zinc-blende ZnSe in F-43m, Sb on Se's site, charge -1, no free-carrier scattering, 1e20 defects/cm³ / HSE06 (partly with r2SCAN force constants) + T-matrix and Boltzmann transport (remark: the same calculation in r2SCAN missed its lab check on dopants that give free carriers; the change in the bonds probably reaches beyond the atoms calculated) / mean rate of pure mass-difference scattering of phonons by defects at 0.5 THz 0.0081 ns⁻¹ / mean rate of pure mass-difference scattering of phonons by defects at 1 THz 0.19 ns⁻¹ / mean rate of pure mass-difference scattering of phonons by defects at 1.5 THz 1.9 ns⁻¹ / mean rate of pure mass-difference scattering of phonons by defects at 2 THz 6.3 ns⁻¹ / mean rate of pure mass-difference scattering of phonons by defects at 3 THz 3.4 ns⁻¹
c-In<sub>2</sub>O<sub>3</sub>, Ca atom occupying an In lattice site (Ca<sub>In</sub>), In site with C2 symmetry, charge state +1, free-carrier scattering neglected, defect concentration 1 × 10²⁰ cm⁻³ / HSE06 (partly with r2SCAN force constants) + T-matrix and Boltzmann transport (remark: the same calculation in r2SCAN missed its lab check on dopants that give free carriers) / mean rate of pure mass-difference scattering of phonons by defects at 0.5 THz 0.0061 ns⁻¹ / mean rate of pure mass-difference scattering of phonons by defects at 1 THz 0.092 ns⁻¹ / mean rate of pure mass-difference scattering of phonons by defects at 1.5 THz 0.45 ns⁻¹ / mean rate of pure mass-difference scattering of phonons by defects at 2 THz 1.4 ns⁻¹ / mean rate of pure mass-difference scattering of phonons by defects at 3 THz 7.2 ns⁻¹ / mean rate of pure mass-difference scattering of phonons by defects at 4 THz 28 ns⁻¹